{"formula": "Co1 Fe1 Ni1 Pd1", "sg": "Pmmm", "case": "-1.5% uniaxial strain along [010]", "xc": "PBE", "calculated band gap [eV]": 0.00}
{"formula": "Pt1 S4 W1", "sg": "P-6m2", "xc": "optB86b-vdW", "calculated band gap [eV]": 0.00}
{"formula": "Au1 Cu3 Sn4", "sg": "C2/m", "case": "+0.8% biaxial strain in the (001) plane", "xc": "PBEsol", "calculated band gap [eV]": 0.00}
{"formula": "C2 Cr3 N1", "sg": "P-62m", "case": "+1.6% biaxial strain in the (0001) plane, other dimensions held", "xc": "PBE", "remark": "doubtful", "calculated band gap [eV]": 0.00}
{"formula": "In1 N4 Sc2 Y1", "sg": "P1", "xc": "PBE0", "calculated band gap [eV]": 2.53}
{"formula": "Ru1 Si1 W1", "sg": "P-62m", "xc": "LDA", "calculated band gap [eV]": 0.00}
{"formula": "Pb2NbZrO6", "sg": "P4/mmm", "xc": "PBE", "calculated band gap [eV]": 0.00}
{"formula": "Cd1 Mg2 Te4 Zn1", "sg": "Pm", "xc": "PBEsol", "calculated band gap [eV]": 1.23}